{"formula": "Cl1 F6 H2 K1", "sg": "P-1, #2", "xc": "HSE06", "formation enthalpy [eV per atom]": -1.5}
{"formula": "silver(I) chloride", "sg": "P6_3/mmc, #194", "xc": "HSE06", "computed direct gap E_g^dir [eV]": 2.39, "experiment": "AgCl (Fm-3m): smallest direct gap 5.15 eV (single crystal, direct transition at zone centre)"}
{"formula": "B1 Li1 N2 Na2", "sg": "I4/mmm, #139", "xc": "HSE06", "remark": "without LO-TO splitting", "top zone-centre optical mode [cm^-1]": 1664}
{"formula": "Li1 O9 Re1 V2", "sg": "P4/n, #85", "case": "compare: mixture", "xc": "RPBE against the same mixture", "E_RPBE(compound) − E_RPBE(competing-phase mixture) [meV per atom]": 35}
{"formula": "Au1 Sb1 Th1", "sg": "P4/nmm, #129", "xc": "r²SCAN", "atomic volume [A^3/atom]": 27}
{"formula": "Sr5Ag6Te2", "sg": "P-3m1", "xc": "r2SCAN+rVV10", "net magnetization [Bohr magnetons per atom]": 0.0}
{"formula": "Cs2 I4 Pd1", "sg": "P4/mmm, #123", "xc": "r2SCAN+rVV10", "density ρ [g/cm^3]": 4.26, "E_compound − E_competing phases [meV per atom]": 33, "cohesive energy E_c [eV per atom]": 2.80}
{"formula": "Cl6 Ge1 K2 Mg1", "sg": "Fm-3m, #225", "xc": "r2SCAN+rVV10", "atomic volume [A^3/atom]": 26}
{"formula": "KSb4O6Br", "sg": "P6/mmm", "xc": "r2SCAN+rVV10", "atomic volume [A^3/atom]": 22}
{"formula": "Ca4 F7", "sg": "Immm, #71", "xc": "r2SCAN+rVV10", "formation enthalpy [eV per atom]": -4.0}
{"formula": "LaCo2H6", "sg": "Cmmm", "xc": "r²SCAN", "density ρ [g/cm^3]": 5.68}
{"formula": "Ba1 Be2 O7 Si2", "sg": "Pmn2_1, #31", "xc": "r²SCAN", "density ρ [g/cm^3]": 4.01, "E_compound − E_competing phases [meV per atom]": -39, "cohesive energy E_c [eV per atom]": 6.40, "experiment": "Ba1 Be2 O7 Si2 (barylite): density 4 g/cm³"}
{"formula": "Na2 P2 Pd1 S6", "sg": "C2/m, #12", "xc": "G0W0 with the Bethe-Salpeter equation (from r2SCAN)", "remark": "estimated for the indirect exciton, with the direct one at 1.87 eV", "computed G0W0+BSE optical gap [eV]": 1.57}
{"formula": "Ge2 Li7 O10 V1", "sg": "Cm, #8", "xc": "r²SCAN", "net magnetization [Bohr magnetons per atom]": 0.0}
{"formula": "Ca1 Ge1 N2", "sg": "I-42d, #122", "xc": "a calculation of effective masses (r2SCAN on HSE06's structure, without spin-orbit coupling)", "r2SCAN-calculated average m_h* [m0]": 1.04, "conduction-band density of states effective mass [m0]": 0.32, "smallest principal value of the conduction-band effective mass tensor [m0]": 0.29, "maximum directional electron effective mass [m0]": 0.35, "vertical energy gap from the conduction band edge to the next band up [eV]": 1.29, "hole density-of-states effective mass [m0]": 1.27}
{"formula": "NbTe4", "sg": "P4/mcc", "xc": "r2SCAN+rVV10", "density ρ [g/cm^3]": 6.81, "E_compound − E_competing phases [meV per atom]": 18, "cohesive energy E_c [eV per atom]": 3.72, "density of states at the Fermi energy [per eV per atom]": 0.29}
{"formula": "Ga2 Mg1 Ru1", "sg": "Fm-3m, #225", "xc": "a learned potential, on a structure that the potential relaxed and DFT didn't", "V_MLIP (MLIP-relaxed geometry, not DFT-relaxed) [A^3/atom]": 14.91, "energy of formation ΔE_f from a machine-learned interatomic potential at the geometry optimized with that potential rather than DFT [eV per atom]": -0.148, "energy relative to competing phases from a machine-learning potential, on a geometry optimized with the potential but not with DFT [meV per atom]": 213}
{"formula": "C1 Ru3 Zr1", "sg": "Pm-3m, #221", "xc": "r²SCAN", "density ρ [g/cm^3]": 9.98, "E_compound − E_competing phases [meV per atom]": 25, "density of states at the Fermi energy [per eV per atom]": 0.28}
{"formula": "Au2 I3 Li1", "sg": "Fmmm, #69", "xc": "r2SCAN+rVV10", "formation enthalpy [eV per atom]": -0.4}
{"formula": "N1 Sn1 Th3", "sg": "Pm-3m, #221", "xc": "r²SCAN", "atomic volume [A^3/atom]": 25}
{"formula": "Ca1 Ge2 Ir1", "sg": "Immm, #71", "xc": "r²SCAN", "formation enthalpy [eV per atom]": -0.6}
{"formula": "Al2 Cu1 Ni1", "sg": "P4/mmm, #123", "xc": "r²SCAN", "net magnetization [Bohr magnetons per atom]": 0.0}
{"formula": "MgZr2C", "sg": "P63/mmc", "xc": "r²SCAN", "formation enthalpy [eV per atom]": -0.5}
{"formula": "Li1 S1 Si5", "sg": "P-3m1, #164", "xc": "r2SCAN+rVV10", "net magnetization [Bohr magnetons per atom]": 0.0}